rev-vdW-DF2 run on H2O on the (211) surface of rhodium precovered with 7.5 oxygen atoms per nm², supercell area of 1.07 nm² finished: sum of net atomic Bader charges over the adsorbate = 0.08 e, adsorbate-induced work function change = -0.24 eV, highest harmonic vibrational frequency of the adsorbate = 3599 1/cm
rev-vdW-DF2 run on bare monoclinic HfO2(001), ordered monolayer of the thiol C11H22S (R-SH → RS* + H*, R = undec-10-enyl, H* on a surface anion), 2.53 molecules per nm², 2 per cell (remark: this kind of calculation missed its lab check; such changes were mostly too negative; the surface may rebuild to a lower form; includes a rearrangement of the surface) finished: work function change upon coating (vacuum level shift, no band bending) = -0.48 eV
transition-state theory with Eckart tunneling on r2SCAN-D4//ωB97X-D3(BJ) run on the gas-phase protolysis TaCl5 + PH3 → Ta(PH2)Cl4 + HCl (remark: the same calculation in ωB97M-V missed its lab check on rates) finished: common logarithm of the high-pressure limiting rate coefficient in cm³ molecule⁻¹ s⁻¹ at 100 °C = -25.4, common logarithm of the high-pressure limiting rate coefficient in cm³ molecule⁻¹ s⁻¹ at 200 °C = -22.8, common logarithm of the high-pressure limiting rate coefficient in cm³ molecule⁻¹ s⁻¹ at 300 °C = -21.1, common logarithm of the high-pressure limiting rate coefficient in cm³ molecule⁻¹ s⁻¹ at 400 °C = -19.8
B3LYP-D4/C-PCM run on second saddle point on the path by which HF and H3O⁺ together cleave the Si–Ge bond of the SiGe model compound SiH(GeH3)(OH)-GeH3 in water, 3 further explicit waters, etchant at 1 mol/L, its parts already together, associative path; at this point: Si-Ge breaks and 2 H transfers finished: Si-Ge bond distance (bond to the leaving group) = 3.034 angstrom, imaginary-mode frequency ν_i (magnitude) = 101 1/cm
r2SCAN+rVV10 run on monolayer PtSSe on monolayer GaS, Se-Pt-S from the bottom, in AbbA CaB stacking, site letters run upward, cations lowercase and anions uppercase, layers constrained to equal in-plane lattice constants (remark: not checked against measurements) finished: valence band maximum with respect to the top-side vacuum level, at 0.20 of the Γ→K distance = -6.634 eV, fraction of the VBM state localized on layer 1 from the bottom = 10 %, fraction of the VBM state localized on layer 2 from the bottom = 90 %, CBM at 0.77 of Γ→K vs. vacuum (top surface) = -4.903 eV, fraction of the CBM probability density in layer 1 from the bottom = 1 %, fraction of the CBM probability density in layer 2 from the bottom = 99 %
r2SCAN on r2SCAN+rVV10 geometries run on pristine Co(0001), N atom (bonded to 3 C, and to Co of the surface) of intact adsorbed NMe3, at a coverage of 1.19/nm² finished: ground-state QTAIM charge of N = -1.10 e, Bader atomic charge q(N) in the core-hole final state, hole charge counted = -1.14 e, gain in QTAIM electron population of the adsorbate due to the core hole (exaggerates the charge transfer) = 0.35
HSE06 hybrid DFT run on w-aluminum nitride, Cd dopant on an Al site (CdAl), charge 0, spin 1/2, about C3v symmetry, nucleus: Al with 4 N at 1.87 to 1.90 Å, 1.9 Å from the atom with the most spin, mean of 3 alike (remark: the isotropic part lacks core polarization) finished: smallest-magnitude principal component of A(²⁷Al) = -20.8 MHz, intermediate-magnitude principal value of the ²⁷Al hyperfine tensor = -22.8 MHz, largest-magnitude principal component of A(²⁷Al) = -23.4 MHz
r2SCAN+rVV10 run on ZnF2(110) facet, ligand transfer F* + NbCl5 → Cl* + NbFCl4, which hands Cl to a top Zn atom (originally bonded to 5 F), 1.65 nm² supercell (remark: the saddle may be that of another motion) finished: zero-point correction to the activation barrier from the adsorbed state = -0.01 eV, zero-point contribution to the energy of the transition state above the separated reactants = 0.02 eV
r2SCAN meta-GGA run on ruthenium oxide (RuO2) (P4_2/mnm, No. 136), one C atom captured by the O monovacancy, C with 3 Ru neighbors, incl. vacancy formation, μ_C from diamond, μ_O from pure O (remark: not checked against measurements; run without spin, though r2SCAN would give the crystal moments) finished: E_sol (no ZPE) = 3.92 eV
rev-vdW-DF2 run on CH3CH2OH* → CH3CHOH* + H* on Ru(0001) precovered with 1.3 dmbd nm⁻², 1.59 nm² cell, dmbd: 2,3-dimethylbutadiene (remark: this method missed its lab check on clean surfaces' barriers; the clean surface's cell may differ in width) finished: transition-state destabilisation relative to the clean surface, both energies referenced to the gas (positive = less stable) = 0.20 eV
binary-encounter-Bethe (BEB) theory on G0W0 levels//ωB97X-D3(BJ) run on gaseous SiI(NMe2), name: (dimethylamido)iodosilicon (remark: not checked against measurements) finished: electron collisional ionisation rate coefficient in a Maxwellian plasma with kT_e = 2 eV = 9.6e-16 m³/s, electron collisional ionisation rate coefficient in a Maxwellian plasma with kT_e = 3 eV = 6.3e-15 m³/s, electron collisional ionisation rate coefficient in a Maxwellian plasma with kT_e = 5 eV = 3.4e-14 m³/s, electron collisional ionisation rate coefficient in a Maxwellian plasma with kT_e = 10 eV = 1.5e-13 m³/s
DFT (PBEsol) run on α-cristobalite SiO2(101) surface with 4.9 single silanol groups per nm², band of the O-H stretch of OH bonded to Si (2 modes per cell) at the reacting site after the step O-MoOCl3* + H → O-MoOCl2* + HCl (earlier: MoOCl4 binds at O-H and loses Cl as HCl), 1.6 nm² surface cell (remark: such values missed their lab check in r2SCAN+rVV10; the product may have lower forms) finished: intensity-weighted band center in the harmonic approximation = 3607 1/cm
HSE06 on r2SCAN geometries run on amorphous gallium zinc oxide with an atomic Ga:Zn ratio of 2:1, O atom (bonded to 2 Ga and 2 Zn; 3.75 Å from the defect) at interstitial H (charge -1; as a hydroxyl; nearest metals Ga at 2.5 Å, Ga at 2.7 Å, Ga at 3.1 Å, Ga at 3.3 Å and Ga at 3.3 Å) (remark: such values missed their lab check; a learned potential made the glass; metals trap two of the electrons; includes a lasting rearrangement of the glass) finished: C_Q (e²qQ/h) of ¹⁷O = -3.26 MHz
r2SCAN meta-GGA run on sapphire (aluminium oxide), N dopant on an O site (NO) (remark: the spin is unsure; this charge state isn't settled) finished: N local moment for q = +4 (PAW sphere) = 0.52 μB
DD-PBE0 on HSE06 geometries run on InGaZnO₄ (IGZO) (P2/m), substitutional Tc impurity at the Ga site, Ga and Zn ordered in rows, charge 0, spin 2, about Cs symmetry, nucleus: Ga with 5 O at 1.84 to 2.23 Å, 3.41 Å from the atom with the most spin, mean of 2 alike (remark: the isotropic part lacks core polarization) finished: isotropic hyperfine parameter a(⁶⁹Ga) = 29.9 MHz, ⁶⁹Ga anisotropic hyperfine parameter b (A∥ = a + 2b) = 1.24 MHz
HSE06 hybrid DFT run on germanium adatom on a free-standing trigonal-prismatic (2H) MoSe2 monolayer (remark: not checked against measurements) finished: formation energy when neutral (from diamond-structure Ge) = 2.86 eV
ωB97M-V/SMD//B3LYP-D4 run on TS2 structure on the Si–O cleavage pathway of Si(OH)3-OSi(OH)3 (a molecular model of SiO2) reacting with HF in water, 2 further explicit waters, etchant at 1 mol/L, associative path; at this point: H transfer finished: WBI(Si–O_leaving) = 0.42, charge of the central Si in Knizia's intrinsic atomic orbital scheme = 1.92 e, partial charge on the leaving oxygen from intrinsic atomic orbital analysis = -0.93 e
HSE06 ΔSCF on r2SCAN+rVV10 geometries run on bare monoclinic ZrO2(001), C atom (in C5H7O2; bonded to H and 2 C) of reacted acetylacetone (enol) (split into C5H7O2 (on Zr) and H (on O)), coverage 0.93 per nm² (remark: its lab check passed, but had no case like this; the surface is metastable, as it has a lower form; other products may be lower) finished: C 1s core ionization energy (relative to the vacuum level of the surface with no adsorbate, calibrated using one experimental peak) = 290.36 eV
r2SCAN meta-GGA run on ferroelectric SBT, B dopant on an O site (BO), 8b site, CN = 1 (Ta), d_avg = 1.89 Å finished: Bader charge of the B atom in charge state +5 = 2.40 e, Bader charge of the B atom in charge state -3 = -1.21 e
harmonic transition-state theory on optB88-vdW//rev-vdW-DF2 run on reaction AlH3(N(CH3)3)* → AlH2(N(CH3)3)* + H* on Al-terminated Al3Ti(110) precovered with 10.0 Cl per nm², supercell area of 1.4 nm² (remark: the same calculation in rev-vdW-DF2 missed its lab check on clean surfaces' barriers; the layer has a lower arrangement that the search missed; the surface itself rearranges; the layer rearranges into a higher form than its reference, and a lower one may exist; may include a further rebuilding of the surface; any barrier to entering the layer is left out; no saddle, and the path may rise further; may be too fast, as any rise to the separated fragments isn't counted) finished: log10 of the reactive uptake coefficient at 300 °C, excluding site blocking by the layer = -0.1
r2SCAN+rVV10//rev-vdW-DF2 run on reaction Al(C2H5)(EtCp)* → Al(C2H5)* + (EtCp)* on Al/Ru-terminated RuAl(110) (remark: the same calculation in rev-vdW-DF2 missed its lab check; an adsorbate's ring lies on the surface, and has nearly left its metal; the slab's lower magnetic state isn't used) finished: transition-state energy relative to the adsorbed reactant = 0.33 eV
r2SCAN meta-GGA run on germanium (Ge) (Fd-3m, No. 227), ordered substitutional alloy with Sb occupying 1/16 of the Ge sites, neutral Ge15Sb supercell, space group R3m, uniaxial tension along [111], all other stress components relaxed finished: strain perpendicular to both the pulling direction and [1-10] at 15% axial extension = -2.0 %, strain perpendicular to both the pulling direction and [1-10] at 17.5% axial extension = -2.1 %, strain perpendicular to both the pulling direction and [1-10] at 20% axial extension = -2.1 %, strain perpendicular to both the pulling direction and [1-10] at 22.5% axial extension = -1.8 %
rev-vdW-DF2 run on reaction Zr(CH3O)(MeCp)2* → Zr(CH3O)(MeCp)* + (MeCp)* on Al-terminated D023-ZrAl3(110) (remark: this method puts whole depositions too far uphill) finished: reaction energy at infinite separation of the adsorbed species = -0.26 eV
HSE06 ΔSCF on r2SCAN geometries run on amorphous gallium zinc oxide with an atomic Ga:Zn ratio of 1:1, Ga atom (with a share of the trapped electrons; neighbours O at 1.87, 1.89 and 1.90 Å; nearest metal Ga at 2.54 Å; 1.51 Å from the defect) at an O vacancy (charge 0; the missing O was bonded to 3 Ga; nearest metals Ga at 1.5 Å, Ga at 1.9 Å, Ga at 2.1 Å, Zn at 3.2 Å and Zn at 3.6 Å) (remark: not checked against measurements; a learned potential made the glass; includes a lasting rearrangement of the glass) finished: core-electron binding energy shift ΔCEBE of Ga 2p from the Ga mean in the defect-free film = -0.63 eV